First-principles data

dissociation of adsorbed Ru(dmpd)2 into adsorbed Ru(CH₃C(CH)CHC(CH₂)CH₃)(dmpd) and adsorbed H on Ru(0001) carrying 3.8 preadsorbed NH per nm², 1.59 nm² cell, dmpd: 2,4-dimethylpentadienyl by optB88-vdW//rev-vdW-DF2 (remark: the same calculation in rev-vdW-DF2 missed its lab check on clean surfaces' barriers; any barrier to entering the layer is left out) -> apparent activation energy relative to the gas-phase reactant -0.51 eV
amorphous SiO2 with 4.1 F per nm², etch step (*O)SiF3 + HF(g) → *OH + SiF4(g) (HF breaking the last Si-O back bond; once the site has reacted with 2 HF), at the Si that starts bonded to F at 1.56, F at 1.57, F at 1.57 and O at 1.60 Å, whose 1.60 Å bond breaks, 1.45 nm² cell by rev-vdW-DF2//r2SCAN+rVV10 (remark: r2SCAN+rVV10 missed its lab check on barriers; one patch of a glass that a learned potential made; one site of one small amorphous model; the surface is metastable, as it has a lower form) -> barrier height ΔE‡ above the adsorbed pre-reaction complex 1.06 eV, energy of the transition state with respect to the infinitely separated reactants 0.69 eV, ΔE‡_rev (adsorbed products → TS) 1.01 eV
splitting of surface-bound BF into adsorbed boron and fluorine atoms on Pt(111) by harmonic transition-state theory on RPBE//rev-vdW-DF2 -> log10 k_fwd (s⁻¹) at 200 °C -21.1, log10 k_fwd (s⁻¹) at 300 °C -15.2, log10 k_fwd (s⁻¹) at 400 °C -11.0, log10 kb (s⁻¹ per site, unit coverages) at 300 °C 9.2
gaseous Ti(MeCp)H3, name: trihydrido(methylcyclopentadienyl)titanium by ωB97M-V without VV10//ωB97X-D3(BJ) (remark: not checked against measurements) -> mean static electronic polarizability volume α′ 15.8 Å^3
O vacancy with added F near the amorphous La₂O₃/amorphous SiO₂ interface, in the amorphous La₂O₃, 2.4 Å away from interface 1 by HISS (remark: one site in one model; includes a wider rearrangement of the stack; not checked against measurements) -> energy required to remove the F atom to a free neutral atom at fixed defect charge -1 6.85 eV
BP [F-43m], in tension along [111], other stresses relaxed by r²SCAN -> separation of the boron–phosphorus neighbours most extended by the load at 12.5% applied tensile strain 2.220 angstrom, separation of the boron–phosphorus neighbours most extended by the load at 15% applied tensile strain 2.294 angstrom, separation of the boron–phosphorus neighbours most extended by the load at 17.5% applied tensile strain 2.377 angstrom
alpha-aluminium oxide [R3̄c, #167], substitutional In on the Al site, lowest-energy configuration for each charge state by HSE06 (remark: the supercell may bias an open shell's anisotropy; not checked against measurements) -> ε(+1/0) − E_VBM at ΔV/V = -1.5% (hydrostatic) 0.225 eV, ε(+1/0) − E_VBM at ΔV/V = +1.5% (hydrostatic) 0.275 eV, Fermi level above EV at which the stable charge state changes between +1 and 0, with -2% biaxial strain in the (001) plane 0.127 eV, Fermi level above EV at which the stable charge state changes between +1 and 0, with +2% biaxial strain in the (001) plane 0.186 eV, thermodynamic transition level (+1/0) relative to the valence band maximum, uniaxial stress along [100] giving -1% strain, energetically preferred orientation 0.231 eV, thermodynamic transition level (+1/0) relative to the valence band maximum, uniaxial stress along [100] giving +1% strain, energetically preferred orientation 0.253 eV
monoclinic HfO2 [P21/c], S on O's site next to a vacancy of O, charge +1, spin 1/2, on the O site with 3 Hf at a mean 2.08 Å and the O site with 3 Hf at a mean 2.08 Å, about C1 symmetry, nucleus: S with 4 Hf at 2.37 to 2.94 Å, part of the defect, 3.82 Å from the atom with the most spin by HSE06 (remark: the isotropic part lacks core polarization) -> isotropic ³³S hyperfine constant 34.7 MHz, anisotropic ³³S hyperfine parameter b (A∥ = a + 2b) 3.00 MHz
the reaction HCOOH* → HCO* + OH* on Rh(111) precovered with 9.9 F per nm², 1.01 nm² cell by rev-vdW-DF2 (remark: not checked against measurements) -> reaction energy with each species adsorbed separately 1.11 eV
Si2Cl6 adsorbed on Si-terminated Mo3Si(110) precovered with 3.0 CO per nm², 1.35 nm² cell by r2SCAN+rVV10//rev-vdW-DF2 (remark: the same calculation in rev-vdW-DF2 missed its lab check on clean surfaces) -> adsorption energy E_ads (negative = bound) -0.71 eV
In-Zn-O in the amorphous phase (In:Zn at. ratio 2:1), O atom (bonded to 2 In and 2 Zn; 2.89 Å from the defect) at interstitial H (charge -1; as H on metal; nearest metals Zn at 1.6 Å, Zn at 1.8 Å, Zn at 2.9 Å, In at 2.9 Å and In at 3.1 Å) by LAK on r2SCAN geometries (remark: such values missed their lab check; a learned potential made the glass; usually not the lowest form at this charge) -> nuclear quadrupole coupling constant C_Q of ¹⁷O 1.59 MHz
cubic boron monoarsenide [F4̄3m, #216], (110)[11̄0] shear loading, all other σij = 0 by r²SCAN -> strain normal to the shear plane at 21% shear strain -1.5 %, strain normal to the shear plane at 24.5% shear strain -2.1 %, strain normal to the shear plane at 28% shear strain -3.0 %, strain normal to the shear plane at 31.5% shear strain -3.9 %, strain normal to the shear plane at 35% shear strain -4.9 %, strain normal to the shear plane at 38.5% shear strain -5.9 %
H-saturated 4H-SiC(0001̄) (one H on each topmost C) after 2.0 H/nm² of adsorption, 0.98 nm² surface cell by r2SCAN+rVV10 (remark: a rebuilt layer, which a real surface needn't reach; on the hexagonally stacked one of this polytype's two terraces; this method missed its lab check on level shifts) -> ΔV_vac relative to the unmodified surface, referenced to the bulk-like potential in the slab interior 0.24 eV
magnesium monoxide, substitutional S on the O site, charge +3, spin 1/2, about C1 symmetry, nucleus: O with 1 S at 1.69 Å and 4 Mg at 2.08 to 2.30 Å, 1.69 Å from the atom with the most spin by PBEsol on HSE06 geometries (remark: this charge is never the stable one) -> ¹⁷O hyperfine coupling (Axx + Ayy + Azz)/3 0.36 MHz, ¹⁷O anisotropic HFCC A_aniso (A∥ = A_iso + 2A_aniso) -4.11 MHz, ¹⁷O quadrupolar coupling constant CQ -12.4 MHz, Voronoi spin population of the atom 0.018 electrons
Mo diffusion along the Rh(111)/N-terminated TiN(111) coincidence interface, coincidence-site match of 16:13 surface cells, θ = 13.9°, TiN strain -0.4%, -0.4% by r²SCAN (remark: this method missed its lab check; an idealized interface) -> activation energy for migration of the Mo–vacancy pair on Rh sites along [1̄01] 2.07 eV, activation energy for migration of the Mo–vacancy pair on Rh sites along [12̄1] 2.07 eV
In-Ga-Zn oxide (amorphous, 3:1:2 metal atomic ratio), O atom (neighbours Zn at 1.97 Å (which has 4 O), In at 2.10 Å (6 O), In at 2.19 Å (4 O), In at 2.42 Å (7 O); 3.58 Å from the defect) at an O vacancy (charge 0; the missing O was bonded to 3 In and 1 Ga; nearest metals In at 1.9 Å, In at 2.1 Å, In at 2.3 Å, Ga at 2.9 Å and Zn at 3.3 Å) by HSE06 on r2SCAN geometries (remark: such values missed their lab check; a learned potential made the glass) -> nuclear quadrupole coupling constant C_Q of ¹⁷O 2.41 MHz, electric field gradient asymmetry parameter 0.51
rhombohedral bismuth triselenide, substitutional Ti on the Bi site, μi = μi(pure element) for every species by r2SCAN+rVV10 with HSE06 band edges (remark: not checked against measurements) -> midgap formation energy -2.13 eV, most stable charge state with the Fermi level at midgap 1 e
In-Ga-Zn oxide (amorphous, 1:3:6 metal atomic ratio), O atom (bonded to 2 Ga and 1 Zn; 2.94 Å from the defect) at interstitial H (charge +1; as a hydroxyl; nearest metals Ga at 2.4 Å, Zn at 2.6 Å, Zn at 2.6 Å, Ga at 2.8 Å and Zn at 3.1 Å) by r²SCAN (remark: not checked against measurements; a learned potential made the glass; without the cell's charged background, about 0.2 eV higher per unit of positive charge; with the core hole its sign may differ) -> O 1s binding energy shift without final-state effects, relative to the O average in the defect-free film 0.02 eV, initial-state O 1s core-level shift (CLS) from the same atom's binding energy in the pristine structure 0.16 eV
second transition state (TS2) on the pathway in which OH⁻ attacks Si(OH)₂F-GeH₃ (a cluster representing SiGe) in water and breaks its Si–Ge bond, 3 further explicit waters, etchant at 1 mol/L, associative path; at this point: Si-Ge breaks by ωB97M-V/SMD//B3LYP-D4 -> bond order (Wiberg) of the Si–Ge linkage to the departing fragment 0.37, charge of the central Si in Knizia's intrinsic atomic orbital scheme 1.85 e, leaving Ge atom charge (IAO) -0.29 e
β-Si₃N₄(0001) (F: 6.0 nm⁻², NH: 6.0 nm⁻²), etch step (*N)2SiF2 + H2O(g) → (*N)SiF2(OH) + *NH (H2O breaking the Si-N back bond; once the site has reacted with 1 HF; the site also has a dative bond to *NH2), 1.50 nm² surface cell by HSE06-D3(BJ)//r2SCAN+rVV10 (remark: one edge is a state of the slab's back) -> theoretical HOMO–LUMO gap of the thin slab before the step, including surface states 5.01 eV, pre-reaction highest occupied energy level of the slab with respect to vacuum -7.13 eV, lowest unoccupied level of the slab relative to the vacuum level before reaction -2.12 eV, theoretical transition-state bandgap of the thin slab with surface states 4.98 eV
C diffusion along the Σ5 (210)[001] symmetric tilt grain boundary in bcc W by r²SCAN (remark: this method missed its lab check) -> relative energy of substitutional C, referenced to the most stable C state there 0.26 eV, energy of interstitial C above the most favourable C configuration there 0.00 eV
gallium mononitride, Mn–vacancy complex (Mn_Ga–V_N), total spin moment of 3 μB in the +2 charge state and 4 μB in the +1 charge state by r²SCAN (remark: the carrier changes its orbital on the way; such barriers missed their lab check, and real ones can be far lower) -> activation barrier for capture of an electron at charge +2, Marcus model 0.87 eV, height of the crossing point above the initial-state minimum in the configuration coordinate diagram, hole capture at q = +1 0.10 eV, non-radiative hole-capture barrier by Marcus theory, starting from charge state +1 0.09 eV
CH₃CH(CH₃)CH₃* dissociation to CH₃CH(CH₂)CH₃* + H* on the (110) face of Al-terminated D0₂₃ (ZrAl3-type) ZrAl₃ by RPBE//rev-vdW-DF2 (remark: the reactant is unbound in this method, so this means little) -> intrinsic activation energy of the surface step, from the adsorbed reactant 1.56 eV
amorphous HfO2 on amorphous InGaZnO4, O atom (bonded to 1 Zn at 2.06 Å and 3 In at 2.12 to 2.18 Å; 5.3 Å from the defect's centre; 4.7 Å into the amorphous InGaZnO4 from the other interface) at an O vacancy (charge +2; 6.3 Å into the amorphous InGaZnO4 from the interface) in a stack by PBEsol ΔSCF on HSE06 geometries (remark: atoms' shifts narrowly missed their lab check; one small model of the interface; includes a wider rearrangement of the stack; atoms move off their sites) -> O 1s core-electron binding energy shift (ΔCEBE), zeroed at the interior average of the amorphous InGaZnO₄ film without the defect 0.26 eV, initial-state component of the O 1s binding-energy shift, referenced to the average peak position inside the pristine a-InGaZnO₄ 0.43 eV, total minus initial-state O 1s BE shift, both measured from the mean line inside the amorphous InGaZnO₄ with the defect absent -0.17 eV
interstitial O near the interface of monoclinic HfO2(001) on amorphous SiO2, 0.1 Å into the amorphous SiO2 from interface 2, bonded to 2 Si at charge 0, bonded to 2 Si at charge -2 by TASK (remark: one site in one model; shallow levels aren't counted; includes a wider rearrangement of the stack; the defect moves or rebonds away from this site; its depth differs with its charge) -> lowest-energy charge state with the Fermi level at the valence-band maximum of monoclinic HfO₂ 0.00 e, defect charge state favoured when the Fermi level sits at the conduction-band minimum of m-HfO₂ -2 e
Ga-Zn-O in the amorphous phase (Ga:Zn at. ratio 5:1), O atom (bonded to 3 Ga; 2.80 Å from the defect) at an O vacancy holding two H (charge 0; as two H on metals; the missing O was bonded to 3 Ga; nearest metals Ga at 1.8 Å, Ga at 2.1 Å, Ga at 2.2 Å, Ga at 3.1 Å and Zn at 3.4 Å) by r²SCAN (remark: such values missed their lab check; a learned potential made the glass) -> nuclear quadrupole coupling constant C_Q of ¹⁷O 4.68 MHz, electric field gradient asymmetry parameter 0.69
hydroxylated monoclinic ZrO2(-111), with 4.5 bridging OH per nm², C atom (bonded to 2 H, N and C; one of 4 alike) of intact adsorbed Zr(NEtMe)4, coverage 0.75 per nm² by PBEsol ΔSCF on r2SCAN+rVV10 geometries (remark: its lab check passed, but had no case like this; a bond of the surface opens) -> C 1s BE (vs. E_vac of the adsorbate-free surface, one-point calibration to experiment) 289.88 eV
cubic Y2O3 [Ia-3], Ge on Y's site next to Ge on Y's site, in its lowest form at each charge by DD-r2SCAN (remark: not checked against measurements) -> min eig(Pij), elastic dipole tensor, q = -2, EF − E_VBM = 0 (positive for expansion) 2.6 eV, intermediate principal value of the elastic dipole tensor (positive = expansive) for charge state -2, Fermi level at the VBM 7.9 eV, largest elastic dipole eigenvalue at charge -2, Fermi energy at the valence-band maximum (positive if the lattice expands) 14.6 eV
In-Zn-O in the amorphous phase (In:Zn at. ratio 1:5), O atom (neighbours Zn at 2.00 Å (which has 5 O), Zn at 2.01 Å (4 O), In at 2.03 Å (4 O), Zn at 2.08 Å (4 O)), defect-free, melt-quenched sample 6, broadened by 1 eV, energy scale aligned to the experimental peak of ZnO by LAK with a full core hole on r2SCAN geometries (remark: not checked against measurements; a learned potential made the glass) -> O K-edge XAS peak cross-section (1st of 4 peaks) 0.87 Mb, cross section at the 2nd of 4 maxima in the O K-edge NEXAFS 0.74 Mb, O K-edge XANES peak cross-section (peak 3 of 4) 0.48 Mb, oxygen K-edge X-ray absorption cross section at peak 4 of 4 0.49 Mb
the transition state of the gas-phase protolysis Pt(CH3)2(CO)2 + CH3OH → Pt(CH3O)(CH3)(CO)2 + CH4, singlet path by ωB97X-D3(BJ) -> incipient H–C bond distance 1.36 angstrom, MBO of the forming H–C bond 0.51
rhombohedral IGZO [R3m, #160], substitutional B on the O site, site: O, ordered, coordinated by 3 Ga + 1 Zn, charge +3, B relaxed off the lattice site, akin to an interstitial adjacent to a vacancy, no free-carrier scattering, 1e20 defects/cm³ by r2SCAN + T-matrix and Boltzmann transport (remark: this method missed its lab check on dopants that give free carriers; the real, disordered material conducts heat much less well; its structure depends on the supercell's size) -> avg. phonon-defect scattering rate (ΔM only, f = 0.5 THz) 3.2e-05 ns⁻¹, avg. phonon-defect scattering rate (ΔM only, f = 1 THz) 0.00050 ns⁻¹, avg. phonon-defect scattering rate (ΔM only, f = 1.5 THz) 0.0027 ns⁻¹, avg. phonon-defect scattering rate (ΔM only, f = 2 THz) 0.0060 ns⁻¹, avg. phonon-defect scattering rate (ΔM only, f = 3 THz) 0.032 ns⁻¹, avg. phonon-defect scattering rate (ΔM only, f = 4 THz) 0.068 ns⁻¹
rutile titanium(IV) oxide, substitutional Cr on the Ti site, charge -1, spin 3/2, about D2h symmetry, nucleus: Ti with 6 O at 1.93 to 2.02 Å, 3.54 Å from the atom with the most spin, mean of 4 alike by PBEsol on HSE06 geometries -> Voronoi spin population of the atom 0.022 electrons